First-principles data

BaPtSb (No. 187), neutral Sb self-interstitial (Sb_i), 24-atom supercell by r²SCAN => electronic density of states near the Fermi level (within about 0.4 eV) 0.386 states/eV per atom
Zr4CN3 (P4/mmm), under +2.4% of biaxial strain in the (001) plane by r²SCAN => electronic density of states near the Fermi level (within about 0.4 eV) 0.309 states/eV per atom
Ta5NbC6 (No. 47), Mo at the Ta position (MoTa) (site 3 of 3), dopant: Mo, 20% by PW91 => electronic density of states near the Fermi level (within about 0.4 eV) 0.383 states/eV per atom
Ti2NbCo9 (No. 65), Ni at the Co position (NiCo) (site 3 of 4), dopant: Ni, 5.56% by PBEsol => electronic density of states near the Fermi level (within about 0.4 eV) 1.283 states/eV per atom
NbSi2 (No. 153), neutral Nb-site vacancy (VNb), 27-atom supercell by PBEsol => electronic density of states near the Fermi level (within about 0.4 eV) 0.325 states/eV per atom
face-centered cubic Pt, Ni at a substitutional site (NiPt), dopant: Ni, 3.7% by PBEsol => electronic density of states near the Fermi level (within about 0.4 eV) 1.550 states/eV per atom
CuCoAl2 (P4/mmm), neutral Cu-on-Al antisite, 32-atom cell by PBE => electronic density of states near the Fermi level (within about 0.4 eV) 0.445 states/eV per atom
PdNiGeSi (Pmn21) by PBEsol => electronic density of states near the Fermi level (within about 0.4 eV) 0.317 states/eV per atom
Sn7GeSi4C4 (No. 8) by LDA => electronic density of states near the Fermi level (within about 0.4 eV) 0.339 states/eV per atom
Au5CuSn6 (No. 164) by PBEsol => electronic density of states near the Fermi level (within about 0.4 eV) 0.333 states/eV per atom
Sr2RuFeO6 (Fm-3m), N substituting for O, 16.7% N by revPBE (remark: not the ground state) => electronic density of states near the Fermi level (within about 0.4 eV) 0.453 states/eV per atom, spin polarisation in the vicinity of the Fermi level -14.91 %, net spin magnetic moment per cell 3.815 μ_B, maximum atom-resolved spin moment 2.818 μ_B
TiTaSi4 (No. 22), As at the Si position (AsSi) (14-fold site), 1 out of 24 by PBE => electronic density of states near the Fermi level (within about 0.4 eV) 0.294 states/eV per atom
TaNbP2 (No. 44), neutral Nb-site vacancy (VNb), 32-atom supercell by optB88-vdW => electronic density of states near the Fermi level (within about 0.4 eV) 0.471 states/eV per atom
ZrCuSiAs (No. 129) by r2SCAN+rVV10 => electronic density of states near the Fermi level (within about 0.4 eV) 0.168 states/eV per atom
BaSi2 (No. 191), neutral Si-site vacancy (VSi), 36-atom supercell by PBE => electronic density of states near the Fermi level (within about 0.4 eV) 0.485 states/eV per atom
AuCuSn2 (P312) by PBEsol => electronic density of states near the Fermi level (within about 0.4 eV) 0.349 states/eV per atom